First-principles data

Calculations on rhombohedral Al2AsIn3Sb4 (space group R3m) with BLYP (remark: doubtful) yield a DOS near E_F (about ±0.2 eV) of 0.031 states/eV per atom. Calculations on cubic Bi4Ni3Tb3 (space group I-43d) with PBE yield an a-axis length of 9.716 angstrom. Calculations on Mo2Se3Te (space group P3m1) (-1% biaxial strain in the (0001) plane) with PBE+D3(BJ) yield a lowest zone-centre optic mode frequency (negative when imaginary) of 30.94 1/cm. Calculations on Hf2ZrNbO8 (space group Pmm2) (+0.8% biaxial strain in the (001) plane) with PBE (remark: doubtful) yield a DOS near E_F (about ±0.4 eV) of 0.304 states/eV per atom.